Relaxed structures from a DFT study of N on P's site next to a vacancy of Ga in GaP (F-43m)

They can include metastable forms and reference structures, such as a clean host or a free molecule. Learned potentials proposed many of the starting structures, and made any amorphous part.

A periodic cell (Ga127NP127, charge -1, net moment 2 μB), relaxed in HSE06:
255
Lattice="-10.93 10.93 10.93 10.93 -10.93 10.93 10.93 10.93 -10.93" pbc="T T T"
Ga 8.259 10.878 -8.199
P 12.199 6.86 -6.861
P 9.596 9.461 -6.867
P 6.86 12.271 -6.842
Ga 10.916 5.476 -5.476
Ga 16.385 5.47 -5.47
Ga 8.208 8.187 -5.478
Ga 13.612 8.201 -5.526
Ga 5.475 10.932 -5.469
Ga 10.931 10.877 -5.529
Ga 8.202 13.653 -5.47
Ga 5.459 16.397 -5.456
P 6.831 4.099 -4.099
P 12.292 4.103 -4.103
P 9.553 6.822 -4.088
P 15.003 6.841 -4.129
P 6.835 9.56 -4.103
P 12.291 9.56 -4.108
P 4.103 12.301 -4.098
P 9.574 12.27 -4.13
P 6.832 15.025 -4.101
Ga 5.467 2.736 -2.736
Ga 10.93 2.734 -2.734
Ga 16.409 2.726 -2.726
Ga 8.194 5.463 -2.726
Ga 13.663 5.469 -2.743
Ga 5.466 8.198 -2.735
Ga 10.928 8.196 -2.741
Ga 2.732 10.935 -2.733
Ga 8.2 10.932 -2.744
Ga 5.457 13.677 -2.726
Ga 2.715 16.459 -2.67
P 1.377 1.359 -1.359
P 6.843 1.374 -1.374
P 12.298 1.366 -1.367
P 17.778 1.356 -1.356
P 4.105 4.111 -1.374
P 9.567 4.099 -1.363
P 15.033 4.097 -1.371
P 6.831 6.835 -1.363
P 12.298 6.832 -1.369
P 4.098 9.566 -1.367
P 9.563 9.566 -1.369
P 1.365 12.302 -1.366
P 6.829 12.301 -1.371
P 4.088 15.046 -1.357
P 1.374 17.854 -1.277
Ga 5.459 0.018 -0.018
Ga 10.929 0 0
Ga 16.405 -0.007 0.006
Ga 2.75 2.727 -0.018
Ga 8.2 2.734 0.001
Ga 13.666 2.733 -0.001
Ga 0.004 5.455 0.005
Ga 5.466 5.468 0.001
Ga 10.933 5.467 0
Ga 2.732 8.197 0
Ga 8.199 8.202 0
Ga 5.465 10.935 -0.001
Ga 2.725 13.674 0.006
Ga 0 16.459 0.054
Ga 0.282 -0.158 0.157
N 1.611 -1.121 1.12
P 6.817 -1.363 1.363
P 12.298 -1.366 1.366
P 17.769 -1.37 1.37
P -1.275 1.277 1.357
P 4.091 1.359 1.355
P 9.563 1.365 1.369
P 15.033 1.366 1.366
P 1.369 4.085 1.363
P 6.829 4.098 1.367
P 12.298 4.098 1.368
P 4.097 6.831 1.369
P 9.564 6.832 1.367
P 1.366 9.566 1.366
P 6.83 9.567 1.368
P 4.097 12.302 1.366
P 1.361 15.037 1.37
P -1.331 17.799 1.473
Ga 2.574 -0.157 2.45
Ga 5.437 -2.732 2.732
Ga 10.927 -2.732 2.732
Ga 16.402 -2.734 2.734
Ga 8.187 -0.005 2.727
Ga 13.663 0.006 2.737
Ga 0 2.705 2.732
Ga 5.45 2.718 2.716
Ga 10.929 2.733 2.736
Ga 16.415 2.718 2.733
Ga -2.73 5.456 2.732
Ga 2.727 5.455 2.727
Ga 8.196 5.464 2.734
Ga 13.668 5.462 2.735
Ga 0 8.195 2.732
Ga 5.465 8.197 2.736
Ga 10.93 8.198 2.735
Ga 2.737 10.932 2.737
Ga 8.194 10.937 2.735
Ga -0.002 13.67 2.734
Ga 5.451 13.683 2.733
Ga -2.72 16.409 2.742
Ga 2.682 16.455 2.729
P 4.009 -1.357 4.006
P 1.374 1.277 4.006
P 6.822 -4.093 4.093
P 12.294 -4.098 4.098
P 17.749 -4.109 4.108
P 9.561 -1.363 4.1
P 15.03 -1.364 4.098
P 6.819 1.363 4.092
P 12.299 1.378 4.11
P -1.362 4.09 4.093
P 4.094 4.087 4.092
P 9.562 4.099 4.104
P 15.039 4.093 4.1
P -4.1 6.826 4.099
P 1.369 6.829 4.1
P 6.831 6.83 4.104
P 12.299 6.83 4.101
P -1.366 9.563 4.098
P 4.109 9.567 4.11
P 9.562 9.567 4.101
P 1.368 12.298 4.098
P 6.824 12.307 4.1
P -1.377 15.017 4.108
P 4.073 15.058 4.088
Ga 5.402 -0.016 5.401
Ga 2.716 2.67 5.401
Ga 10.928 -5.466 5.466
Ga 16.388 -5.467 5.467
Ga 8.188 -2.733 5.462
Ga 13.662 -2.728 5.463
Ga 10.927 0.007 5.468
Ga 8.187 2.728 5.463
Ga 13.662 2.752 5.485
Ga -0.001 5.456 5.462
Ga 5.459 5.456 5.462
Ga 10.929 5.468 5.474
Ga -2.734 8.196 5.466
Ga 2.739 8.195 5.468
Ga 8.2 8.197 5.474
Ga -5.464 10.929 5.462
Ga 0.003 10.93 5.463
Ga 5.484 10.93 5.485
Ga -2.736 13.656 5.467
Ga 2.734 13.673 5.461
Ga 8.199 13.657 5.474
P 6.827 -6.829 6.829
P 12.294 -6.832 6.832
P 9.558 -4.1 6.831
P 15.024 -4.095 6.831
P 6.798 -1.359 6.797
P 12.294 -1.363 6.832
P 4.088 1.356 6.813
P 9.562 1.378 6.838
P 1.373 4.066 6.797
P 6.833 4.101 6.835
P -6.836 6.838 6.843
P -1.368 6.826 6.831
P 4.109 6.83 6.838
P 9.568 6.837 6.84
P -4.101 9.563 6.832
P 1.368 9.562 6.832
P -1.363 12.293 6.831
P 4.103 12.301 6.832
P 12.303 4.133 6.864
P 6.864 9.571 6.864
Ga 10.946 -8.212 8.212
Ga 8.199 -5.474 8.202
Ga 13.661 -5.462 8.195
Ga 5.45 -2.733 8.177
Ga 10.926 -2.733 8.197
Ga 2.725 -0.006 8.186
Ga 8.177 0 8.178
Ga -0.002 2.718 8.176
Ga 5.458 2.726 8.183
Ga 10.928 2.754 8.212
Ga 2.732 5.445 8.178
Ga -2.743 5.467 8.202
Ga 8.202 5.47 8.207
Ga -5.48 8.214 8.212
Ga -0.001 8.194 8.197
Ga 5.486 8.197 8.212
Ga 10.93 8.198 8.226
Ga -8.18 10.948 8.203
Ga -2.73 10.929 8.195
Ga 2.736 10.93 8.197
Ga 8.261 10.914 8.26
P 9.57 -6.843 9.567
P 6.824 -4.1 9.553
P 12.292 -4.099 9.565
P 4.097 -1.366 9.558
P 9.552 -1.363 9.552
P 1.365 1.366 9.558
P 6.829 1.371 9.559
P -1.368 4.092 9.552
P 4.103 4.098 9.559
P 9.574 4.13 9.59
P -4.111 6.838 9.567
P 1.369 6.82 9.552
P 6.861 6.842 9.59
P -6.839 9.575 9.571
P -1.367 9.56 9.565
P 4.103 9.564 9.564
P 9.655 9.572 9.653
Ga 8.261 -8.26 10.946
Ga 5.484 -5.485 10.93
Ga 2.737 -2.737 10.928
Ga 8.194 -2.735 10.923
Ga -0.005 0.006 10.928
Ga 5.465 0.001 10.925
Ga 10.925 0.002 10.924
Ga 2.732 2.733 10.925
Ga 8.2 2.744 10.928
Ga -2.753 2.752 10.93
Ga -5.528 5.529 10.946
Ga -0.003 5.462 10.923
Ga 5.475 5.469 10.928
Ga -2.743 8.203 10.935
Ga 2.733 8.193 10.924
Ga 8.26 8.198 10.983
Ga -8.356 8.48 11.087
P 6.864 -6.864 12.289
P 4.109 -4.11 12.293
P 9.562 -4.101 12.293
P 1.366 -1.366 12.294
P 6.83 -1.368 12.293
P -1.378 1.377 12.293
P 4.098 1.367 12.294
P 9.563 1.369 12.294
P -4.132 4.133 12.289
P 1.364 4.098 12.293
P 6.835 4.103 12.3
P -1.369 6.83 12.293
P 4.1 6.832 12.293
P -6.921 6.924 12.287
Ga 5.465 -2.736 13.663
Ga 2.732 0 13.663
Ga 8.199 0 13.658
Ga -0.004 2.733 13.663
Ga 5.466 2.735 13.661
Ga -2.742 5.468 13.662
Ga 2.732 5.467 13.658
P 4.097 -1.37 15.028
P 1.362 1.365 15.028
P 6.83 1.363 15.025
P -1.372 4.099 15.029
P 4.094 4.099 15.025
Ga 2.727 -2.727 16.405
Ga 0.004 -0.005 16.405
Ga 2.731 2.734 16.392
P 4.105 1.373 17.749
P 1.369 -1.363 17.775
P -1.36 1.362 17.773

A periodic cell (Ga127NP127, charge -2, net moment 1 μB), relaxed in HSE06:
255
Lattice="-10.93 10.93 10.93 10.93 -10.93 10.93 10.93 10.93 -10.93" pbc="T T T"
P 9.564 12.291 -9.562
Ga 8.195 10.919 -8.19
P 9.562 9.552 -6.831
P 6.823 12.291 -6.821
Ga 5.474 5.47 -5.462
Ga 8.19 8.18 -5.463
Ga 13.643 8.175 -5.483
Ga 10.924 10.921 -5.469
Ga 5.444 10.931 -5.443
P 12.283 4.122 -4.096
P 4.095 6.836 -4.095
P 9.566 6.823 -4.104
P 15.023 6.828 -4.103
P 6.825 9.562 -4.095
P 12.292 9.557 -4.104
P 4.068 12.292 -4.067
Ga 5.465 2.741 -2.74
Ga 16.396 2.733 -2.73
Ga 2.726 5.478 -2.724
Ga 8.188 5.47 -2.744
Ga 13.653 5.464 -2.735
Ga 5.448 8.21 -2.722
Ga 10.92 8.19 -2.741
Ga 8.193 10.93 -2.732
Ga 2.665 10.958 -2.664
Ga 5.456 13.671 -2.73
Ga 2.734 16.4 -2.721
P 6.826 1.37 -1.366
P 12.295 1.367 -1.365
P 17.763 1.362 -1.362
P 4.092 4.103 -1.364
P 9.559 4.101 -1.37
P 15.026 4.098 -1.364
P 6.822 6.838 -1.364
P 12.291 6.833 -1.363
P 4.081 9.581 -1.355
P 9.562 9.565 -1.366
P 6.829 12.3 -1.369
P 4.095 15.025 -1.368
P 1.292 12.307 -1.272
P 1.355 17.728 -1.338
Ga 2.729 2.735 0.001
Ga 8.192 2.741 -0.003
Ga 13.663 2.729 0.001
Ga -0.007 5.48 0.008
Ga 5.442 5.488 0.003
Ga 10.924 5.463 -0.003
Ga 16.392 5.465 0
Ga 8.191 8.201 0.002
Ga 13.658 8.197 -0.001
Ga 2.669 8.265 0.014
Ga 5.453 10.947 0.008
Ga 5.452 16.4 -0.008
Ga 2.732 19.11 -0.005
Ga 0.006 21.85 -0.001
Ga 2.667 13.746 0.051
Ga 0.074 16.285 0.1
P 4.089 12.321 1.348
P 6.83 -1.365 1.367
P 4.095 1.366 1.368
P 9.563 1.369 1.365
P 15.032 1.362 1.369
P 1.363 4.104 1.369
P 6.818 4.111 1.365
P 12.296 4.099 1.368
P 9.561 6.833 1.369
P 4.063 6.868 1.363
P 6.826 9.569 1.368
P 1.274 9.657 1.354
P 6.825 15.031 1.363
P -1.35 17.712 1.384
P 4.091 17.753 1.371
P 1.364 20.482 1.366
P 1.276 14.868 1.522
Ga 10.932 -2.733 2.735
Ga 2.726 -0.009 2.728
Ga 8.196 0.001 2.733
Ga 13.666 -0.005 2.739
Ga -0.001 2.733 2.733
Ga 5.462 2.735 2.734
Ga 10.929 2.733 2.736
Ga 16.396 2.733 2.738
Ga -2.727 5.48 2.727
Ga 2.729 5.477 2.735
Ga 8.192 5.467 2.736
Ga 13.664 5.468 2.735
Ga 0 8.234 2.735
Ga 5.452 8.21 2.735
Ga 10.931 8.197 2.737
Ga 8.196 10.926 2.74
Ga 2.703 10.971 2.701
Ga 5.45 13.663 2.735
Ga 2.667 16.335 2.663
Ga 0 19.094 2.735
Ga -2.635 16.286 2.809
P -1.381 9.657 4.008
P -4.007 12.307 4.027
P -1.213 14.869 4.011
P 6.832 -4.097 4.095
P 12.301 -4.097 4.102
P 4.091 -1.373 4.096
P 9.566 -1.363 4.1
P 15.034 -1.376 4.1
P 1.364 1.364 4.099
P 6.829 1.368 4.101
P 12.297 1.366 4.103
P -1.366 4.104 4.097
P 4.098 4.105 4.102
P 9.561 4.1 4.103
P 15.03 4.101 4.104
P 1.361 6.844 4.095
P 6.824 6.836 4.103
P 12.297 6.833 4.105
P 4.079 9.586 4.089
P 9.561 9.554 4.112
P 1.404 12.312 4.138
P 6.83 12.297 4.1
P 4.099 15.052 4.087
P -4.073 17.728 4.089
P 1.362 17.732 4.097
Ga -2.72 8.265 5.403
Ga -5.399 10.958 5.399
Ga -0.033 10.972 5.437
Ga -2.684 13.746 5.402
Ga -0.071 16.336 5.402
Ga 10.93 -5.462 5.468
Ga 8.195 -2.733 5.462
Ga 13.657 -2.722 5.478
Ga 5.455 -0.006 5.46
Ga 10.923 0.008 5.478
Ga -2.733 2.735 5.463
Ga 2.732 2.732 5.466
Ga 8.199 2.727 5.478
Ga 13.659 2.737 5.478
Ga -5.458 5.478 5.461
Ga 0.001 5.477 5.463
Ga 5.472 5.462 5.479
Ga 10.931 5.462 5.479
Ga 2.728 8.211 5.462
Ga 8.201 8.177 5.49
Ga 5.458 10.932 5.464
Ga 2.734 13.712 5.468
Ga 8.197 13.659 5.468
Ga 5.461 16.394 5.457
P 6.831 -6.831 6.83
P 12.299 -6.829 6.834
P 9.563 -4.095 6.834
P 6.822 -1.372 6.821
P 12.289 -1.356 6.845
P -1.367 1.366 6.83
P 4.098 1.366 6.833
P 9.56 1.366 6.846
P -4.098 4.103 6.826
P 1.368 4.105 6.833
P 6.837 4.094 6.848
P 12.292 4.097 6.844
P -6.83 6.836 6.829
P 4.098 6.837 6.832
P -1.372 6.868 6.798
P -4.09 9.581 6.815
P 1.355 9.587 6.813
P 6.827 9.559 6.837
P 12.296 9.554 6.839
P -6.802 12.292 6.802
P -1.386 12.321 6.824
P 4.096 12.304 6.83
P 9.565 12.292 6.837
P -4.102 15.025 6.83
P 9.558 6.798 6.868
Ga 10.933 -8.197 8.201
Ga 8.195 -5.465 8.196
Ga 5.456 -2.737 8.19
Ga 10.91 -2.711 8.213
Ga 2.726 -0.006 8.19
Ga 8.177 -0.012 8.206
Ga 0 2.735 8.196
Ga 5.48 2.715 8.214
Ga 10.929 2.733 8.234
Ga -2.731 5.488 8.177
Ga 2.745 5.462 8.206
Ga -5.457 8.21 8.182
Ga 0.001 8.21 8.186
Ga 5.478 8.18 8.212
Ga 10.94 8.171 8.22
Ga -8.178 10.931 8.179
Ga -2.726 10.947 8.187
Ga 2.73 10.932 8.192
Ga 8.202 10.919 8.206
Ga 0.001 13.663 8.184
Ga 8.225 5.396 8.273
P 9.565 -6.829 9.567
P 6.824 -4.105 9.558
P 12.286 -4.083 9.569
P 4.087 -1.372 9.557
P 9.556 -1.349 9.574
P 1.366 1.368 9.563
P 6.842 1.363 9.577
P -1.369 4.111 9.553
P 4.114 4.094 9.572
P -4.098 6.838 9.556
P 1.369 6.836 9.558
P 6.846 6.81 9.58
P 9.564 9.548 9.573
P -6.83 9.562 9.559
P -1.367 9.569 9.561
P 4.102 9.559 9.562
P -9.555 12.291 9.557
P 9.573 4.017 9.665
Ga 8.199 -8.198 10.934
Ga 8.179 -2.715 10.914
Ga -0.001 0.001 10.93
Ga 5.472 -0.012 10.912
Ga -2.738 2.74 10.926
Ga 2.743 2.727 10.934
Ga 0.002 5.467 10.927
Ga -2.733 8.201 10.926
Ga 2.755 8.177 10.935
Ga -5.467 10.93 10.927
Ga 0.005 10.926 10.93
Ga 5.472 10.918 10.936
Ga 5.539 5.396 10.959
Ga 8.225 8.157 10.959
Ga 10.656 0.181 11.084
Ga 8.364 2.471 11.098
N 9.308 1.115 12.043
P 6.833 -6.829 12.3
P 4.099 -4.095 12.298
P 9.56 -4.078 12.294
P 1.365 -1.363 12.3
P 6.839 -1.349 12.29
P -1.369 1.369 12.297
P 4.112 1.366 12.294
P 6.93 4.017 12.307
P 1.369 4.1 12.295
P -1.366 6.833 12.295
P 4.134 6.798 12.292
P 6.839 9.548 12.299
P 1.378 9.554 12.295
Ga 8.35 0.181 13.391
Ga 5.478 -2.711 13.645
Ga 2.743 0.008 13.657
Ga 0.002 2.733 13.664
Ga 5.5 2.733 13.664
Ga -2.737 5.463 13.659
Ga 2.744 5.462 13.666
Ga -5.475 8.19 13.654
Ga 5.485 8.171 13.675
P 6.835 -4.083 15.02
P 4.111 -1.356 15.023
P 1.368 1.366 15.032
P -1.367 4.099 15.03
P 4.109 4.097 15.027
Ga 2.744 -2.722 16.392
Ga 0.004 -0.005 16.401
Ga 2.744 2.737 16.393

A periodic cell (Ga127NP127, charge -3), relaxed in HSE06:
255
Lattice="-10.93 10.93 10.93 10.93 -10.93 10.93 10.93 10.93 -10.93" pbc="T T T"
Ga 11.186 8.374 -8.374
P 9.637 9.577 -6.933
P 6.851 6.849 -6.849
P 12.297 6.849 -6.849
P 6.841 12.29 -6.839
Ga 5.485 5.481 -5.481
Ga 10.951 5.485 -5.485
Ga 8.267 8.227 -5.542
Ga 5.477 10.943 -5.475
P 6.834 4.104 -4.104
P 12.297 4.102 -4.102
P 4.106 6.833 -4.106
P 9.571 6.841 -4.116
P 6.863 9.561 -4.135
P 4.099 12.3 -4.097
Ga 5.487 8.202 -2.758
Ga 5.451 2.739 -2.738
Ga 10.931 2.735 -2.735
Ga 16.421 2.712 -2.712
Ga 2.739 5.451 -2.738
Ga 8.203 5.477 -2.748
Ga 13.67 5.459 -2.728
Ga 10.937 8.204 -2.747
Ga 2.733 10.934 -2.732
Ga 8.201 10.935 -2.748
Ga 5.454 13.678 -2.727
Ga 2.703 16.472 -2.663
P 6.816 1.365 -1.365
P 12.298 1.367 -1.367
P 17.789 1.362 -1.362
P 4.091 4.089 -1.36
P 9.558 4.101 -1.369
P 15.035 4.094 -1.364
P 1.367 6.822 -1.367
P 6.834 6.831 -1.37
P 12.295 6.832 -1.368
P 4.108 9.561 -1.378
P 9.564 9.565 -1.371
P 1.365 12.301 -1.366
P 6.829 12.299 -1.372
P 4.089 15.047 -1.359
P 1.353 17.863 -1.293
Ga 2.653 2.656 -0.086
Ga 5.421 0.001 -0.001
Ga 10.929 0.001 -0.001
Ga 16.429 0.001 -0.001
Ga 8.182 2.729 -0.005
Ga 13.671 2.731 0.005
Ga -0.001 5.431 -0.001
Ga 5.455 5.453 -0.013
Ga 10.927 5.465 -0.001
Ga 2.734 8.189 -0.009
Ga 8.198 8.197 -0.004
Ga -0.001 10.931 -0.001
Ga 5.465 10.931 -0.003
Ga 2.726 13.677 0.007
P 6.813 -1.367 1.367
P 12.3 -1.364 1.364
P 17.797 -1.356 1.356
P 3.997 1.293 1.353
P 9.559 1.366 1.365
P 15.038 1.367 1.367
P 1.356 4.063 1.356
P 6.796 4.067 1.369
P 12.296 4.1 1.368
P -1.367 6.822 1.367
P 4.093 6.822 1.363
P 9.552 6.822 1.369
P 1.364 9.56 1.364
P 6.83 9.562 1.366
P -1.366 12.301 1.365
P 4.098 12.298 1.365
P 1.367 15.047 1.367
P -1.293 17.863 1.353
N 1.628 -1.627 1.628
Ga 2.557 -0.256 2.556
Ga 5.449 -2.747 2.747
Ga 10.932 -2.731 2.731
Ga 16.426 -2.705 2.705
Ga 8.183 -0.007 2.726
Ga 13.671 0.009 2.734
Ga 19.204 0.086 2.653
Ga -0.085 2.656 2.653
Ga 5.388 2.663 2.703
Ga 10.926 2.732 2.733
Ga 16.409 2.738 2.739
Ga 2.705 5.434 2.705
Ga 8.173 5.443 2.728
Ga -2.738 5.451 2.739
Ga 13.659 5.472 2.742
Ga -0.009 8.189 2.734
Ga 5.458 8.188 2.729
Ga 10.921 8.196 2.741
Ga -2.732 10.934 2.733
Ga 2.731 10.928 2.731
Ga 8.199 10.925 2.741
Ga 0.007 13.677 2.726
Ga 5.471 13.658 2.74
Ga 2.747 16.411 2.747
Ga -2.663 16.472 2.703
P 1.353 1.293 3.997
P 6.839 -4.105 4.105
P 12.298 -4.097 4.097
P 4.082 -1.367 4.082
P 9.562 -1.365 4.098
P 15.038 -1.363 4.093
P 6.814 1.359 4.089
P 12.299 1.378 4.108
P -1.359 4.089 4.091
P 4.081 4.079 4.081
P 9.56 4.097 4.099
P 15.027 4.106 4.106
P -4.106 6.833 4.106
P 1.363 6.822 4.093
P 6.824 6.824 4.097
P 12.293 6.837 4.108
P -1.377 9.561 4.108
P 4.097 9.563 4.097
P 9.563 9.563 4.108
P -4.096 12.3 4.099
P 1.365 12.298 4.098
P 6.836 12.294 4.105
P -1.359 15.047 4.089
P 4.105 15.022 4.105
Ga 2.747 -2.747 5.449
Ga -0.001 0.001 5.42
Ga 5.446 -0.02 5.445
Ga 2.703 2.663 5.388
Ga 5.449 5.446 5.449
Ga 5.476 -5.476 5.476
Ga 10.942 -5.474 5.474
Ga 8.202 -2.74 5.471
Ga 13.672 -2.729 5.458
Ga 10.929 0.003 5.465
Ga -2.738 2.739 5.451
Ga 8.182 2.727 5.453
Ga 13.658 2.758 5.487
Ga -5.481 5.481 5.484
Ga -0.012 5.453 5.455
Ga 10.918 5.475 5.477
Ga -2.757 8.202 5.487
Ga 2.729 8.188 5.458
Ga 8.192 8.191 5.479
Ga -5.475 10.943 5.477
Ga -0.003 10.931 5.465
Ga 5.474 10.919 5.474
Ga -2.727 13.678 5.453
Ga 2.74 13.658 5.471
P 6.839 -6.839 6.839
P 12.29 -6.84 6.84
P 4.105 -4.105 6.838
P 9.566 -4.105 6.836
P 1.368 -1.367 6.813
P 6.829 -1.367 6.829
P 12.298 -1.366 6.83
P -1.364 1.365 6.816
P 4.089 1.359 6.814
P 9.561 1.372 6.829
P -4.104 4.104 6.834
P 1.369 4.067 6.795
P 6.826 4.096 6.826
P -1.37 6.831 6.833
P 4.097 6.824 6.824
P 9.571 6.84 6.841
P 1.366 9.562 6.83
P 6.84 9.57 6.84
P -6.839 12.29 6.841
P -1.372 12.299 6.829
P 4.105 12.294 6.836
P 12.299 4.135 6.863
P -6.849 6.849 6.851
P -4.134 9.562 6.863
Ga 8.218 -5.491 8.218
Ga 5.471 -2.74 8.202
Ga 10.935 -2.741 8.199
Ga 2.726 -0.007 8.183
Ga 8.195 0 8.195
Ga -0.005 2.729 8.182
Ga 5.454 2.727 8.182
Ga 10.925 2.748 8.201
Ga 2.728 5.443 8.172
Ga -2.748 5.477 8.203
Ga 8.192 5.479 8.191
Ga -0.004 8.197 8.198
Ga 5.479 8.191 8.192
Ga -2.748 10.935 8.201
Ga 2.741 10.925 8.199
Ga 11 -8.269 8.269
Ga -5.541 8.227 8.266
Ga 10.845 8.277 8.274
Ga 8.269 10.86 8.269
P 9.568 -6.859 9.568
P 6.836 -4.105 9.566
P 4.098 -1.365 9.562
P 9.563 -1.368 9.563
P 1.365 1.366 9.559
P 6.829 1.372 9.561
P -1.369 4.101 9.558
P 4.099 4.097 9.56
P 9.565 4.114 9.565
P -4.116 6.841 9.571
P 1.369 6.822 9.552
P 6.841 6.839 9.57
P -6.933 9.577 9.637
P -1.371 9.565 9.564
P 4.108 9.563 9.563
P 12.16 -9.688 9.688
P 9.688 9.7 9.688
Ga 8.274 8.277 10.844
Ga 5.475 -5.474 10.941
Ga 2.731 -2.731 10.932
Ga 8.199 -2.741 10.935
Ga -0.001 0.001 10.929
Ga 5.465 0.003 10.929
Ga -2.735 2.735 10.93
Ga 2.733 2.732 10.926
Ga 8.201 2.748 10.925
Ga -0.001 5.465 10.927
Ga 5.477 5.475 10.917
Ga 10.929 5.51 10.929
Ga -2.747 8.204 10.937
Ga 2.741 8.196 10.921
Ga 8.269 -8.269 11
Ga -5.484 5.485 10.951
Ga -8.373 8.374 11.186
P 9.688 -9.688 12.16
P 6.84 -6.84 12.29
P 4.097 -4.097 12.297
P 1.364 -1.364 12.3
P 6.83 -1.366 12.298
P -1.367 1.367 12.298
P 4.108 1.378 12.299
P -4.101 4.101 12.297
P 1.368 4.1 12.296
P 6.863 4.135 12.299
P -6.848 6.849 12.297
P -1.368 6.832 12.295
P 4.108 6.837 12.293
Ga 5.458 -2.729 13.672
Ga 2.734 0.009 13.671
Ga 0.005 2.731 13.671
Ga 5.487 2.758 13.658
Ga -2.728 5.459 13.67
Ga 2.742 5.472 13.659
P 4.094 -1.363 15.038
P 1.367 1.367 15.038
P -1.364 4.094 15.035
P 4.106 4.106 15.027
Ga 2.705 -2.705 16.426
Ga -0.001 0.001 16.429
Ga -2.712 2.712 16.421
Ga 2.739 2.738 16.409
P 1.356 -1.356 17.796
P -1.362 1.362 17.789
Ga 2.653 0.086 19.204
